r²SCAN+rVV10 predicts that a shorted capacitor of polar (Pca21) Hf0.5Zr0.5O2 (001) on Ti-ended TiN(111) and under Nb-ended NbN(111) (8 cation planes thick, ordered alloy, rock-salt TiN and rock-salt NbN strained to fit the film, abrupt single-domain model, polarization counted from cubic fluorite, polarized toward the top interface, at the interface that the polarization points toward) (remark: not checked against measurements; an electrode reconstructed; the film reconstructed here) has a distance from the film's outermost cations to the electrode's first plane of 2.65 Å, a buckling of the electrode's first plane of 0.35 Å, a Bader charge of the nearer half of the electrode of 2.63 e/nm², a mean Bader charge of the film's outermost O of -1.34 e and a greatest height of the film's O beyond its outermost cations of 1.39 Å. LAK on r²SCAN geometries gives Pb-substituted AlN (P63mc, Al-site dopant fraction 2.78%, dopant concentration 1.3×10²¹ cm⁻³) (periodic array of neutral dopants, at the undoped r2SCAN lattice, no spin-orbit coupling) (remark: not checked against measurements) a computed mean energy of the minority-spin impurity band in the gap (above the valence band edge) of 3.76 eV, a computed bottom of the minority-spin impurity band in the gap (above the valence band edge) of 3.58 eV, a computed top of the minority-spin impurity band in the gap (above the valence band edge) of 3.85 eV, a filling of the minority-spin impurity band in the gap of 0.0 %, a share on Pb of the minority-spin impurity band in the gap of 36 % and a share on Pb's neighbors of the minority-spin impurity band in the gap of 52 %.